| Compound | Space group | System | Method | Remark | Result |
|---|---|---|---|---|---|
| underdense amorphous InGaZnO$_{4}$ of density 4.75 g/cm³ | - | Ga atom (neighbours O at 1.81, 1.87 and 1.87 Å; H at 1.61 Å; nearest metal Zn at 3.03 Å; 1.61 Å from the defect) at an O vacancy holding one H (charge -1; as H on metal; the missing O was bonded to 2 Ga and 1 Zn; nearest metals Zn at 1.7 Å, Ga at 1.7 Å, Ga at 2.9 Å, Ga at 3.5 Å and In at 3.8 Å) | LAK ΔSCF on r²SCAN geometries | not checked against measurements; a learned potential made the glass; metals trap two of the electrons, and in HSE06 such forms are almost never as stable as charge +1; without the cell's charged background, about 0.2 eV higher per unit of positive charge | ΔE$_{B}$(Ga 2p) with respect to the pristine-film Ga average -0.24 eV |
| α-Al2O3 | R-3c | vacancy of O next to interstitial H, charge +1, C2 symmetry, local vibrational mode: the 2nd highest of 3 | r²SCAN | the H fills the vacancy | fractional contribution of the defect's hydrogen atom to the kinetic energy of the mode 0.93; angle between the c axis and the displacement of the defect H atom 90 degrees |
| Al-doped polar orthorhombic Hf$_{0.5}$Zr$_{0.5}$O$_{2}$ (Pca2₁) with Al on 6.25% of cation sites and charge-compensating vacancies on 1.56% of O sites | - | (001)-oriented film at -2% epitaxial strain, biaxial, one Hf$_{15}$Zr$_{15}$Al$_{2}$O$_{63}$ special quasirandom structure, uniform switching through the Pbcm phase, oxygen ions passing through the cation planes | PBEsol | not checked against measurements | ferroelectric switching barrier 121.7 meV per formula unit; total energy change on polarization reversal with the dopant configuration frozen 12.7 meV per formula unit; c-axis spontaneous polarization, half the polarization change on switching 70.2 μC/cm² |
| chlorine-terminated Ge(110) surface | - | reaction GeH4(g) + Cl* → H* + GeH3Cl(g) (exchange with a surface group; the two bonds swap partners) at a surface Ge atom, periodic surface cell, 1.36 nm² | ωB97M-V//r²SCAN+rVV10 | not checked against measurements; includes the strain of a crowded layer | ΔE‡ (from the adsorbed state) 2.07 eV; E$_{TS}$ − E(separated reactants) 1.85 eV; E$_{b}$,rev referenced to the adsorbed products 1.15 eV |
| reaction MoCp(CO)2(NO)* → MoCp(CO)2* + NO* on Mo(110) | - | - | optB88-vdW//rev-vdW-DF2 | this method puts whole depositions too far uphill | surface reaction energy ΔE, each adsorbate in its own cell -0.37 eV |
| bixbyite In2O3 | Ia-3 | Ga on In's site next to interstitial O, charge +2, on the In site with 6 O at 2.13 to 2.23 Å, atom: O with 2 O at 1.45 to 1.46 Å and 1 Ga at 1.94 Å, part of the defect | HSE06 ΔSCF on r²SCAN geometries | such values missed their lab check | O 1s core-level shift (CLS) referenced to the ideal bulk crystal 6.44 eV |
| silicon (001)-2x1 passivated with chlorine except at the sites involved | - | reaction GeH3Cl(g) → GeH3* + Cl* (dissociative adsorption) at the two atoms of one dimer (bare Si and bare Si), slab area 2.36 nm² per cell | r²SCAN+rVV10 | its k-points omit Γ, so the gap may be too wide | E$_{HOMO}$ (slab, vs. vacuum, before reaction) -6.07 eV; slab ε$_{LUMO}$ referenced to the vacuum level (before reaction) -4.90 eV |
| Gd-substituted m-phase Hf$_{0.5}$Zr$_{0.5}$O$_{2}$ (P21/c) with a Gd cation fraction of 6.25% and a compensating O-vacancy fraction of 1.56% | - | epitaxially strained to the (111) plane of the polar phase at +3% biaxial strain, in its own lowest-energy orientation, single Hf$_{15}$Zr$_{15}$Gd$_{2}$O$_{63}$ SQS | r²SCAN+rVV10 | - | effective coordination of Gd atoms 6.7; d$_{mean}$(Gd), bond length 2.297 Å; effective coordination of Hf atoms 6.6; d$_{mean}$(Hf), bond length 2.125 Å; effective coordination of Zr atoms 6.6; d$_{mean}$(Zr), bond length 2.140 Å |
| the reaction Al(CH2CHCH2)I2* → AlI2* + CH2CHCH2* on Al/Co-terminated CoAl(110) | - | - | r²SCAN+rVV10//rev-vdW-DF2 | the same calculation in rev-vdW-DF2 missed its lab check; only an estimate, as no saddle converged; the slab's lower magnetic state isn't used | transition-state level on the energy profile, with the gas-phase reactant as zero -3.27 eV |
| (001) face of bare monoclinic WO$_{3}$ | - | ordered monolayer of the alcohol C18H38O (R-OH → RO* + H*, R = octadecyl, H* on a surface anion), Γ = 1.84 molecules nm⁻², 1/cell | rev-vdW-DF2 | this kind of calculation missed its lab check; protons moved, so the layer isn't quite the equation's product | monolayer thickness (top atom of the uncoated surface to top atom of the molecules, excluding H) 7.9 Å |
| MoF$_{2}$Cl⁻ formation by electron attachment to gas-phase MoF$_{3}$Cl with loss of a neutral fluorine atom | - | - | CCSD(T)//ωB97X-D3(BJ) | not checked against measurements | thermodynamic threshold energy at 0 K 2.77 eV |
| reactant complex of the gas-phase insertion Ni(tmeda)Cl2 + SiH2 → Ni(SiH2Cl)(tmeda)Cl | - | triplet; tmeda: tetramethylethylenediamine | ωB97X-D3(BJ) | - | Ni–Cl distance (bond broken in the reaction) 2.37 Å; Mayer bond index of the Ni-Cl bond that the reaction cleaves 0.48; Ni-Si bond distance (bond that forms during the reaction) 2.84 Å; bond order (Mayer) of the Ni–Si bond formed on going from reactants to products 0.26; Si-Cl bond distance (bond that forms during the reaction) 2.30 Å; bond order (Mayer) of the Si–Cl bond formed on going from reactants to products 0.65 |
| InP(110) (clean surface) | - | reaction Be (adatom) + In (top layer) → Be (top layer) + In (adatom) (incorporation of an adatom), slab area 1.47 nm² per cell | HSE06-D3(BJ)//r²SCAN+rVV10 | not checked against measurements | incorporation energy (negative if favourable) -1.81 eV |
| 4H-SiC | - | carbon–carbon complex (C$_{\mathrm{i}}$–C$_{\mathrm{i}}$), 4H polytype, charge +2, Cs symmetry, local vibrational mode: the 2nd highest of 4 | RPBE at r²SCAN's lattice | - | ν$_{harm}$ 1365 cm⁻¹ |
| AlH(iPr-amd) adsorbed on Al-terminated θ-CuAl2(001) | - | iPr-amd: N,N'-diisopropylacetamidinate | r²SCAN+rVV10//rev-vdW-DF2 | the same calculation in rev-vdW-DF2 missed its lab check | formation energy w.r.t. Al(s) + CH$_{4}$(g) + NH$_{3}$(g) + H$_{2}$(g) 5.73 eV |
| bare platinum(111) | - | tricarbonyl(trimethylenemethane)ruthenium adsorbed, simulation cell cross-section 1.07 nm² | transition-state theory on rev-vdW-DF2//r²SCAN+rVV10 | this method missed its lab check on desorption; its electronic state is in doubt; the adsorbed molecule has a nearly broken bond | molecular desorption activation energy from the local Arrhenius slope at 250 °C 3.25 eV; log10 of the first-order rate constant for molecular desorption in s⁻¹ at 150 °C -19.5; log10 of the first-order rate constant for molecular desorption in s⁻¹ at 250 °C -12.0; log10 of the first-order rate constant for molecular desorption in s⁻¹ at 350 °C -7.0; log10 of the first-order rate constant for molecular desorption in s⁻¹ at 450 °C -3.4 |